Calculated properties

Q: What does RPBE//rev-vdW-DF2 give for the surface reaction cyclo[CH(SiCl3)CHCHCHCH](ads) → Cp(ads) + SiCl3(ads) on Si-terminated TiSi(210) (b < c < a setting)?
A: The apparent activation energy relative to the gas-phase reactant is 1.48 eV.

Task: estimate the harmonic transition-state theory on RPBE//rev-vdW-DF2 result for dissociation of adsorbed Zn(C2H5)(acac) into adsorbed Zn(C2H5) and adsorbed acetylacetonate on the (111) surface of Rh (acac: acetylacetonate) (remark: the reactant is unbound in this method, so this means little).
Answer: log10(k1/s⁻¹), forward step, T = 200 °C 12.7, log10(k1/s⁻¹), forward step, T = 300 °C 12.7 and log10(k1/s⁻¹), forward step, T = 400 °C 12.8

Task: estimate the DFT-LDA result for a bilayer of α-In2Se3-type Ga2Se3 (fourfold side down) in AbBcA CbBaC stacking (stacking order: bottom → top, anions: uppercase) (remark: not checked against measurements; rough, as the gap is nearly or fully closed).
Answer: energy relative to AbBcA BaAcB stacking 1.33 meV per unit cell, distance from the top atomic plane of the lower layer to the bottom atomic plane of the upper layer 3.045 angstrom, ΔV (top vacuum − bottom vacuum) -2156.8 mV, interlayer shear phonon frequency with the layers treated as rigid 13.2 cm^-1 and LB mode frequency (rigid-layer approximation) 22.7 cm^-1

Q: What does r2SCAN ΔSCF on r2SCAN+rVV10 geometries give for a Si atom (in F3Si; bonded to 3 F, and to O of the surface) of reacted SiF4 (split into F3Si (on O and Zr) and F (on Zr)) on bare monoclinic ZrO2(-111) (coverage 0.75 per nm²) (remark: not checked against measurements; other products may be lower)?
A: The Si 2p3/2 BE shift from Si with 4 bonded F neighbors in SiF4 vapor is -2.40 eV, the initial-state component of the Si 2p3/2 binding energy shift with respect to Si coordinated by 4 F atoms in gaseous SiF4 is -0.54 eV and the screening term in ΔEB(Si 2p3/2) relative to Si bound to 4 F in SiF4(g) is -1.86 eV.

Task: estimate the LAK on r2SCAN geometries result for an In atom (bonded to 5 O; to 4 O without the defect; 3.15 Å from the defect) at interstitial H (charge -1; as H on metal; nearest metals In at 1.8 Å, In at 2.2 Å, Zn at 2.4 Å, In at 2.5 Å and In at 3.1 Å) in amorphous multicomponent oxide with In, Ga and Zn cations in a mole ratio of 4:2:3 (remark: such values missed their lab check, which had only other elements; a learned potential made the glass; usually not the lowest form at this charge).
Answer: ¹¹⁵In nuclear quadrupole coupling constant (C_Q) -239 MHz

Task: estimate the r2SCAN on r2SCAN+rVV10 geometries result for a C atom (in C2H5Al; bonded to 3 H and C) of reacted AlEt3 (split into C2H5Al (on O) and 2 × C2H5 (on Al)) on clean (0001)-oriented α-Al2O3 surface (coverage 0.73 × 10¹⁴ cm⁻²) (remark: other products may be lower).
Answer: ground-state q_Bader(C) 0.01 e, final-state partial charge on C from Bader analysis, including the charge of the core hole -1.09 e and adsorbate Bader electron gain in the core-hole state (overstates charge transfer) 0.09

Task: estimate the r2SCAN+rVV10//rev-vdW-DF2 result for CH3N(C)CH2CH2NCH2 adsorbed on Al/Ni-terminated NiAl(110) (remark: the same calculation in rev-vdW-DF2 missed its lab check).
Answer: formation energy w.r.t. CH4(g) + NH3(g) + H2(g) 6.46 eV

Task: estimate the r2SCAN on HSE06 geometries result for a Cu atom occupying an In lattice site (Cu(In)) in bixbyite In2O3 in Ia-3, No. 206 (charge -1, spin 1/2, on the In site with 6 O at a mean 2.19 Å, about C2 symmetry, nucleus: In with 6 O at 2.11 to 2.22 Å, 3.4 Å from the atom with the most spin, mean of 2 alike).
Answer: CQ(¹¹⁵In) 137 MHz and net spin within the atom's Voronoi cell 0.000 electrons

Q: What does DFT-LDA give for wurtzite GaN with B on 25% of the cation sites (stress-free, one quasi-random Ga36B12N48 cell, lowest unconstrained path found for polarization reversal in 48 formula units) (remark: not checked against measurements)?
A: The polarization switching barrier is 102.4 meV per formula unit.

Q: What does RPBE//rev-vdW-DF2 give for the reaction cyclo[CH2CHCHCHCHCHCHCH]* + O* → cyclo[CHCHCHCHCHCHCHCH]* + OH* on Cu(111)?
A: The E_act vs. separately adsorbed reactants is 0.44 eV.

Q: What does r2SCAN+rVV10//rev-vdW-DF2 give for the reaction Ti(N(CH3)2)2Cl2* + Al* → Ti(N(CH3)2)2Cl* + AlCl* on Al-terminated γ-TiAl(110) (remark: the same calculation in rev-vdW-DF2 missed its lab check; the slab's lower magnetic state isn't used)?
A: The E_act vs. separately adsorbed reactants is 0.45 eV.

Q: What does transition-state theory on optB88-vdW//r2SCAN+rVV10 give for Hf(NO3)4 adsorbed on a full inhibitor layer of bis(dimethylamino)dimethylsilane (bound by SiMe2(NMe2)2 → SiC4H12N* + C2H6N*; 1.3 per nm²) on clean W(110) surface (in-plane cell area 1.48 nm²) (remark: not checked against measurements; the adsorbed precursor is ionized, so this holds only at about one per cell; with estimated vibrations)?
A: The Arrhenius activation energy for molecular desorption (250 °C) is 1.03 eV, the log10(k_des/s⁻¹) for molecular desorption at 150 °C is 5.4, the log10(k_des/s⁻¹) for molecular desorption at 250 °C is 7.7 and the log10(k_des/s⁻¹) for molecular desorption at 350 °C is 9.3.

Task: estimate the r2SCAN+rVV10 result for polar Pca2₁ HfO2 containing Yb on 12.5% of cation sites together with compensating O-site vacancies on 3.12% of O sites (cell and ions relaxed to zero stress, single Hf28Yb4O62 SQS cell, single-domain state, 1 along the long axis, 3 along P measured from the fluorite phase) (remark: not checked against measurements).
Answer: piezoelectric strain constant d33 -1.1 pm/V, piezoelectric strain constant d31 2.4 pm/V, piezoelectric strain constant d32 -3.3 pm/V, piezoelectric strain constant d15 4.3 pm/V, piezoelectric strain constant d24 8.4 pm/V and d33,f (clamped film, along c) -1.47 pm/V

Q: What does r²SCAN give for an O atom (bonded to 2 Ga and 2 Zn; to 2 Ga and 1 Zn without the defect; 3.41 Å from the defect) at an O vacancy holding two H (charge 0; as two H on metals; the missing O was bonded to 2 Ga and 1 Zn; nearest metals Zn at 1.9 Å, Ga at 1.9 Å, Ga at 2.1 Å, Ga at 3.0 Å and Ga at 3.1 Å) in amorphous In-Ga-Zn oxide (In:Ga:Zn = 1:1:4) (remark: not checked against measurements; a learned potential made the glass; includes a lasting rearrangement of the glass; with the core hole its sign may differ)?
A: The initial-state O 1s core-level shift (CLS) from the mean O binding energy in the defect-free film is -0.04 eV and the change in the atom's initial-state O 1s binding energy on introducing the defect is -0.32 eV.

Q: What does B2GP-PLYP-D3(BJ)//ωB97X-D3(BJ) give for the gas-phase dissociative electron attachment e⁻ + CF3OCHF2 → CHF2OCF2 + F⁻ (parent molecule: difluoromethyl trifluoromethyl ether) (remark: not checked against measurements)?
A: The thermodynamic threshold energy at 0 K is 1.96 eV.

Task: estimate the r²SCAN result for a Si dangling bond (backed by three Si, a model of the Pb1 centre) with added S near the interface of SiO2 on a Si(001) substrate (0.7 Å from interface 2 on the Si side) (remark: one site in one model; the site was built around H, so may be tight; a lower structure may be missing; not checked against measurements).
Answer: passivation reaction energy (negative if exothermic) exchanging atoms with orthorhombic S8 (Fermi level at mid-gap of Si) -0.54 eV and passivation reaction energy (negative if exothermic) from H2S, releasing H2 (Fermi level at mid-gap of Si) -0.26 eV